Computed values

compound; space group; theory; calculated band gap once filled with K [eV]
VMoF₆; Fm3̄m, no. 225; r2SCAN+U; 2.91